DFT results

According to DFT-r2SCAN, YNi3B2 (P6/mmm) has a volume per atom of 11.0 Å³/atom.